First-principles data

Formula & Space group & System & Method & Frequency below which heat is carried (50%) [cm-1] & Frequency below which heat is carried (90%) [cm-1] \\
\hline
MnUO4 & Imma & at 600 K & r2SCAN+U & 72 & 414 \\
RhSb2 & P21/c & at 600 K & r²SCAN & 60 & 139 \\
YbCl2 & Pbca & at 300 K & r²SCAN & 30 & 81 \\
MgHgSn2P4 & I-4 & at 600 K & r2SCAN+rVV10 & 28 & 109 \\